Simulation summary

| crystal | symmetry | system | theory | remark | result | experimental value |
|---|---|---|---|---|---|---|
| HfMo₃ | P4/mmm | - | optB88-vdW | - | density of states within about 0.2 eV of the Fermi level 0.748 states/eV per atom; mean Fermi velocity 6.079 10⁵ m/s | - |
| Y₃ZnHgIn | I4/mmm | - | vdW-DF3-opt2 | doubtful: it includes the strain energy of another functional's geometry | formation energy -0.50 eV/atom | - |
| WGe | P4/nmm | - | DFT-LDA | - | density of states within about 0.2 eV of the Fermi level 0.202 states/eV per atom; mean Fermi velocity 4.590 10⁵ m/s | - |
| Pt₂Cu₅Ni | I4/mmm | biaxial ε_∥ = -2%, (100) plane | EAM (force field) | - | energy relative to the unstrained cell 8.800 meV/atom; mean in-plane stress, positive in tension -6.166 GPa | - |
| WTlOBr₄ | C2/m | biaxial ε_∥ = +1.6%, (100) plane | r2SCAN+rVV10 | - | longest distance from Tl to its first shell of neighbours 3.425 Å; strain normal to the (100) plane -1.263 % | - |
| Ta₃Se | Pm3̄n | - | HSE | - | lowest optical phonon at the zone centre (negative if imaginary) 78.23 cm⁻¹ | - |
| La₂InSi | P4/mmm | with the lattice vectors of La₂InGa | GGA-PBEsol | - | density of states within about 0.2 eV of the Fermi level 0.964 states/eV per atom; Drude plasma energy (mean over directions) 3.721 eV; Drude plasma energy (in the basal plane) 3.896 eV; Drude plasma energy (along c) 3.343 eV; resistivity times mean free path, ρλ (mean over directions) 15.74 10⁻¹⁶ Ω m²; resistivity times mean free path, ρλ (in the basal plane) 14.11 10⁻¹⁶ Ω m² | - |
| Ca₅SSe₄ | Immm | - | r²SCAN | - | density 3.552 g/cm³; mean distance to the nearest neighbour 2.928 Å; lattice constant a 4.167 Å; lattice constant b 5.900 Å; lattice constant c 20.85 Å; mean distance from the Ca site to its 6 nearest neighbours 2.949 Å | - |
| ZnHfN₂ | I4̄2d | +2.4% (001) biaxial strain, out-of-plane dimension fixed | r²SCAN | - | theoretical band gap 2.62 eV | - |
| WCo₂GeSi₂ | P4mm | - | GGA-PBEsol | without LO-TO splitting | highest zone-center phonon 383 cm-1 | - |
| Nb3Ru6InGa2 | Immm | - | optB88-vdW | doubtful: it includes the strain energy of another functional's geometry | formation energy -0.36 eV/atom | - |
| HfTiSe₆ | Pm | with the lattice vectors of HfTiS₆ | r2SCAN+D3(BJ) | - | density of states within about 0.2 eV of the Fermi level 0.163 states/eV per atom | - |
| CuGaSn | F4̄3m | - | SevenNet-l3i5 (machine-learned potential) | - | volume 19.9 Å³/atom | - |
| Rb₃AsSe₄ | I4̄3m | - | vdW-DF2 | - | hole mass (harmonic mean over directions) 1.670 m_e | - |
| CsH₂N | Cm | biaxial ε_∥ = -1%, (100) plane | vdW-DF2 | - | energy relative to the unstrained cell 0.436 meV/atom; mean in-plane stress, positive in tension -0.257 GPa | - |
| Pd4Ni | I4/mmm | -1% uniaxial strain along [110] | GGA-PBEsol | without LO-TO splitting | highest zone-center phonon 248 cm-1 | - |
| ZrCu₂Si₂ | Fmmm | - | r²SCAN | - | density of states within about 0.4 eV of the Fermi level 0.234 states/eV per atom | - |
| Ti₂RhPtZn₂ | P6̄m2 | - | GGA-PBEsol | - | volume 14.3 Å³/atom | - |
| Mg₂CdZnSe₂S₂ | C2 | - | r²SCAN | - | formation energy -1.20 eV/atom | - |
| CoGe₂ | C2/m | - | HSE | - | theoretical band gap 0.00 eV | CoGe2 (phase not stated): band gap = 0 eV (metallic, no gap) |
| Na₂TlBiI₄Br₂ | P1 | - | GGA-PBEsol | - | mean electronic relative permittivity 4.920; long-wavelength refractive index (mean over directions) 2.218 | - |
| Mo₃Co | Cmmm | - | r2SCAN+rVV10 | - | theoretical band gap 0.00 eV | - |
| Rh2ZnAl | Fm-3m | +2% uniaxial strain along [001], other dimensions held | r²SCAN | - | density of states within about 0.2 eV of the Fermi level 0.273 states/eV per atom; mean Fermi velocity 7.981 10⁵ m/s; energy relative to the unstrained cell 5.113 meV/atom; uniaxial stress, positive in tension 6.031 GPa | - |
| Sc₂Se₂Te | Immm | - | DFT-LDA | - | lowest optical phonon at the zone centre (negative if imaginary) 49.97 cm⁻¹ | - |